1. NH₂/H-terminated Si(100)-(2×1) (one of each per dimer, all NH₂ on the same side of the dimer row), band of the antisymmetric N-H stretch of weakly hydrogen-bonded NH2 bonded to Si (one mode per cell) at the reacting site after the step N-H* + MoO2Cl2 → N-MoO2Cl* + HCl, 1.2 nm² cell: r2SCAN+rVV10 (remark: the product may have lower forms) harmonic wavenumber 3609 cm-1, harmonic wavenumber with D in place of H 2662 cm-1
2. alpha-cristobalite SiO₂ (101) surface carrying 4.9 × 10¹⁴ single silanols/cm², band of the umbrella of CH3 bonded to In (2 modes per cell) at the reacting site after the step O-H* + InMe3 → O-InMe2* + CH4, 1.6 nm² cell: rev-vdW-DF2 (remark: such values missed their lab check in r2SCAN+rVV10; the product may have lower forms) harmonic wavenumber (intensity-weighted mean) 1158 cm-1
3. IGZO (InGaZnO₄) (P2/m, No. 10), Si(Ga)–Mg(Zn) pair, Ga and Zn ordered in rows, charge +1, C1 symmetry, local vibrational mode: the 3rd highest of 4, mostly of atoms other than the defect's Si: r²SCAN (remark: its lab check passed, but had no case like this) harmonic wavenumber 809 cm-1, harmonic wavenumber (³⁰Si in place of ²⁸Si at the defect's Si) 807 cm-1
4. (110)-oriented germanium with hydrogen surface termination outside the reaction site, band of the Ge-H stretch of GeH bonded to three Ge (2 modes per cell) at the reacting site after the step SiH2Cl2(g) → SiHCl2* + H* (at two bonded surface atoms (bare Ge and bare Ge)), 1.4 nm² cell: r2SCAN+rVV10 (remark: the product may have lower forms) harmonic wavenumber (intensity-weighted mean) 2062 cm-1, anharmonic wavenumber (Morse estimate) 1982 cm-1, harmonic wavenumber with D in place of H 1468 cm-1
5. wurtzite zinc oxide (P6₃mc, No. 186), Hᵢ–Mg(Zn) pair, charge +1, Cs symmetry, local vibrational mode: the 7th highest of 7 found about its light atoms, in a phonon gap: r²SCAN (remark: its lab check passed, but had no case like this) harmonic wavenumber 303 cm-1, harmonic wavenumber (²⁶Mg in place of ²⁴Mg at the defect's Mg) 299 cm-1
6. clean monoclinic HfO₂(1̄11) surface, band of the antisymmetric C-H stretch of CH3 bonded to Si (6 modes per cell) at the reacting site after the step SiMe3(NMe2) → SiMe3* + NMe2*, 1.3 nm² cell: r2SCAN+rVV10 (remark: such values missed their lab check in r2SCAN+rVV10; the product may have lower forms) harmonic wavenumber (intensity-weighted mean) 3090 cm-1, anharmonic wavenumber (Morse estimate) 2962 cm-1, harmonic wavenumber with D in place of H 2285 cm-1
7. clean GaN(0001)-2×2 with Ga adatoms, band of the wag of H bonded to two Ga (one mode per cell) at the reacting site after the step H2O(g) → OH* + H* (at an adatom and the nearest rest atom (bare Ga and bare Ga)), 1.0 nm² cell: rev-vdW-DF2 (remark: the product may have lower forms) harmonic wavenumber 581 cm-1
8. gaseous SiF2Cl, name: chlorodifluorosilyl radical: ωB97X-D3(BJ) harmonic wavenumber (mode 1 of 6 in ascending order) 215 cm-1, harmonic wavenumber (mode 2 of 6 in ascending order) 263 cm-1, harmonic wavenumber (mode 3 of 6 in ascending order) 352 cm-1, harmonic wavenumber (mode 4 of 6 in ascending order) 568 cm-1, harmonic wavenumber (mode 5 of 6 in ascending order) 874 cm-1, harmonic wavenumber (mode 6 of 6 in ascending order) 943 cm-1
9. 4H-SiC(0001) surface with each topmost Si atom terminated by one H, band of the antisymmetric C-H stretch of CH3 bonded to Si (6 modes per cell) at the reacting site after the step Si-H* + SiMe3(NMe2) → Si-SiMe3* + HNMe2, 1.0 nm² cell: r2SCAN+rVV10 (remark: the product may have lower forms) harmonic wavenumber (intensity-weighted mean) 3101 cm-1, anharmonic wavenumber (Morse estimate) 2973 cm-1, harmonic wavenumber with D in place of H 2291 cm-1
10. molybdenite (molybdenum disulphide) (P6₃/mmc, No. 194), Vac(S)–C(S) pair, 2H polytype, at the measured lattice, charge -2, C3v symmetry, local vibrational mode: the 2nd highest of 2: GGA-PBEsol harmonic wavenumber 513 cm-1
11. hydroxylated MgO(111), with 13.1 bridging OH per nm², band of the Hf-O stretch of O bonded to Hf and three Mg (mixed with the skeletal bend at Mg bonded to six O; bend of OH bonded to three Mg; one mode per cell) at the reacting site after the step O-H* + HfCl4 → O-HfCl3* + HCl, 0.9 nm² cell: rev-vdW-DF2 (remark: such values missed their lab check in r2SCAN+rVV10; the product may have lower forms) harmonic wavenumber 697 cm-1
12. baddeleyite (zirconium dioxide), Nᵢ, charge +3, C1 symmetry, local vibrational mode: the 2nd highest of 3, mainly a stretch of O-N: HSE06 at r2SCAN's lattice (remark: its lab check passed, but had no case like this) harmonic wavenumber 1344 cm-1
13. beta-Si3N4 (P63/m), P on Si's site next to interstitial O, charge -1, Cs symmetry, local vibrational mode: the 2nd highest of 2 found about its light atoms, mostly of atoms other than the defect's P and O, in a phonon gap: HSE06 at r2SCAN's lattice (remark: its lab check passed, but had no case like this) harmonic wavenumber 803 cm-1
14. hydroxylated alpha-Al₂O₃ (0001) carrying 15.3 × 10¹⁴ bridging OH/cm², band of the bend of OH bonded to two Al (the 2nd highest in wavenumber of 3 such; 2 modes per cell) at the reacting site after the step O-H* + SiMe3(NMe2) → O-SiMe3* + HNMe2, 1.4 nm² cell: r2SCAN+rVV10 (remark: such values missed their lab check in r2SCAN+rVV10; the product may have lower forms; less sure, as it couples to atoms that were held) harmonic wavenumber (intensity-weighted mean) 830 cm-1, harmonic wavenumber with D in place of H 657 cm-1
15. monoclinic gallium(III) oxide, Hᵢ–Vac(Ga) pair, charge -1, at a 4-fold site of Ga, Cs symmetry, local vibrational mode: the 2nd highest of 2, a bend or wag of H across its bond to O: HSE06 at r2SCAN's lattice harmonic wavenumber 954 cm-1
16. AlN(101̄0) with NH₂ and H coadsorbed one per site on all first-layer Al and N atoms respectively, band of the N-H stretch of hydrogen-bonded NH bonded to Al and Hf (one mode per cell) at the reacting site after the step N-H* + HfCl4 → N-HfCl3* + HCl, 0.9 nm² cell: rev-vdW-DF2 (remark: the product may have lower forms) harmonic wavenumber 3059 cm-1
17. gaseous ZrClBr⁻, doublet, anion of: bromochlorozirconium: ωB97X-D3(BJ) (remark: a ground state's spin is unsure) harmonic wavenumber (mode 1 of 4 in ascending order) 37 cm-1, harmonic wavenumber (mode 2 of 4 in ascending order) 40 cm-1, harmonic wavenumber (mode 3 of 4 in ascending order) 224 cm-1, harmonic wavenumber (mode 4 of 4 in ascending order) 340 cm-1
18. gaseous NFCl2⁻, doublet, in loosely held pieces, anion of: dichlorofluoroamine: ωB97X-D3(BJ) harmonic wavenumber (mode 1 of 6 in ascending order) 75 cm-1, harmonic wavenumber (mode 2 of 6 in ascending order) 90 cm-1, harmonic wavenumber (mode 3 of 6 in ascending order) 160 cm-1, harmonic wavenumber (mode 4 of 6 in ascending order) 423 cm-1, harmonic wavenumber (mode 5 of 6 in ascending order) 731 cm-1, harmonic wavenumber (mode 6 of 6 in ascending order) 955 cm-1
19. anatase (titanium dioxide), Hᵢ–F(O) pair, charge +2, C1 but nearly Cs symmetry, local vibrational mode: the 2nd highest of 2, a bend or wag of H across its bond to O: HSE06 at r2SCAN's lattice (remark: the defect's name may not fit its relaxed structure) harmonic wavenumber 970 cm-1